Calculations on the reaction Ru(C2H5)Cp(CO)2* + O* → Ru(CH3CH)Cp(CO)2* + OH* on Ru(0001) precovered with 5.0 O per nm² (A = 1.59 nm²) with harmonic transition-state theory on rev-vdW-DF2 (remark: this method missed its lab check on clean surfaces' barriers; may be too fast, as any rise to the separated fragments isn't counted) yield a log10(kf/s⁻¹) at 200 °C, per site at unit coverages of 2.2, a log10(kf/s⁻¹) at 300 °C, per site at unit coverages of 4.0 and a log10(kf/s⁻¹) at 400 °C, per site at unit coverages of 5.3. Calculations on the reaction Mo(NH2)I4* → MoI4* + NH2* on Mo/N-terminated β-Mo2N(001) with harmonic transition-state theory on rev-vdW-DF2 (remark: this method missed its lab check on barriers; close to its periodic image, so may depend on the cell's size; only an estimate, as no saddle converged; a reactant or product has no intact minimum; further bonds break past the saddle) yield a log10(kf/s⁻¹) at 200 °C of 6.0, a log10(kf/s⁻¹) at 300 °C of 7.3 and a log10(kf/s⁻¹) at 400 °C of 8.3. With harmonic transition-state theory on optB88-vdW//rev-vdW-DF2, we obtain for the reaction H₂O* + I* → HI* + OH* on Si-terminated Mo₅Si₃(110) (remark: the same calculation in rev-vdW-DF2 missed its lab check on barriers) a log10(kf/s⁻¹) at 200 °C, per site at unit coverages of 2.1, a log10(kf/s⁻¹) at 300 °C, per site at unit coverages of 3.9, a log10(kf/s⁻¹) at 400 °C, per site at unit coverages of 5.1 and a log10 of the reverse rate constant in s⁻¹ at 300 °C, per site at unit coverages of 11.8. Calculations on the reaction Rh(acac)(cod)* → Rh(cyclo[CH2CH2CHCHCH2CHCHCH])(acac)* + H* on Rh(211) precovered with 4.5 Si per nm² (1.78 nm² cell, acac: acetylacetonate, cod: 1,5-cyclooctadiene) with harmonic transition-state theory on optB88-vdW//rev-vdW-DF2 (remark: the same calculation in rev-vdW-DF2 missed its lab check on clean surfaces' barriers; may be too fast, as any rise to the separated fragments isn't counted) yield a log10(kf/s⁻¹) at 200 °C of 3.1, a log10(kf/s⁻¹) at 300 °C of 4.8, a log10(kf/s⁻¹) at 400 °C of 6.0 and a common logarithm of the reaction probability per molecule striking the surface from the gas at 300 °C of 0.0.